First-principles data

MoSe2 (molybdenum diselenide), two-dimensional crystal | HSE06@PBE | ionization energy: 5.44 eV
NbReS4, two-dimensional crystal, +1.6% biaxial strain in its plane | DFT (PBE) | ionization energy: 5.62 eV
Al5InTe3Se3, two-dimensional crystal, +1% biaxial strain in its plane | r2SCAN meta-GGA (remark: doubtful) | ionization energy: 5.52 eV
ZrPtS2Se2, two-dimensional crystal, +1.5% uniaxial strain along a shortest lattice vector | HSE06@PBE (remark: doubtful) | ionization energy: 6.27 eV
HfSSe, sheet | HSEsol (remark: doubtful) | ionization energy: 6.33 eV
InGaSSe, two-dimensional crystal, +4.8% uniaxial strain in its plane, at right angles to a shortest lattice vector | vdW-DF-cx (remark: doubtful) | ionization energy: 6.19 eV
ordered Sb2S1.5Te1.5, two-dimensional crystal, +2% biaxial strain in its plane | LAK (remark: doubtful) | ionization energy: 6.17 eV
AgPb4O4Cl, two-dimensional crystal | r2SCAN+rVV10 | ionization energy: 5.91 eV
BiSnSbS4, two-dimensional crystal | AM05 (remark: doubtful) | ionization energy: 5.82 eV
In5GaSe6, two-dimensional crystal | PBE+D3(BJ) (remark: doubtful) | ionization energy: 5.98 eV
InSb3Se6, two-dimensional crystal | r2SCAN+D4 (remark: doubtful) | ionization energy: 5.35 eV
ZnSn2O3, two-dimensional crystal | r2SCAN+rVV10 | ionization energy: 5.30 eV
CdGeCl6, two-dimensional crystal | DFT (PBEsol) | ionization energy: 7.66 eV
ordered SnS0.5Se0.5, two-dimensional crystal | DFT (PBEsol) | ionization energy: 4.34 eV
W3S5Se, two-dimensional crystal | PW91 (remark: doubtful) | ionization energy: 5.47 eV
Sb4S3SeTe2, two-dimensional crystal, +1% uniaxial strain along a shortest lattice vector | SCAN (remark: doubtful) | ionization energy: 5.33 eV
ordered HfSe0.75S1.25, two-dimensional crystal, +1.2% biaxial strain in its plane | RPBE | ionization energy: 5.87 eV
GeBi2SeTe3, sheet | rSCAN (remark: doubtful) | ionization energy: 5.34 eV
Ti2Cl3Br3, sheet, +2% biaxial strain in its plane | PBE+rVV10L (remark: doubtful) | ionization energy: 5.08 eV
InBr (indium(I) bromide), two-dimensional crystal | DFT-LDA | ionization energy: 5.06 eV
GeSb2SeTe3, two-dimensional crystal | rev-vdW-DF2 (remark: doubtful) | ionization energy: 5.95 eV
MoSSe, two-dimensional crystal, +3% biaxial strain in its plane | rSCAN (remark: doubtful) | ionization energy: 5.35 eV
GaN (gallium nitride), two-dimensional crystal | DFT (PBE) | ionization energy: 5.30 eV
HfO2, sheet, +2.4% biaxial strain in its plane | WC | ionization energy: 7.88 eV